Computed values

compound, system, method, remark, result
reaction RuO(chd)* → Ru(chd)* + O* on Ru(10-15), "chd: 1,3-cyclohexadiene", RPBE//rev-vdW-DF2, this method puts whole depositions too far uphill, "reaction energy E_rxn, non-interacting separate adsorbates -0.65 eV"
bare molybdenum(110), "reaction aniline → C6H6N* + H* (by C-H scission), A = 1.12 nm² per cell", r²SCAN+rVV10, not checked against measurements, "reaction energy to the adsorbed products, relative to the separated reactants -3.48 eV"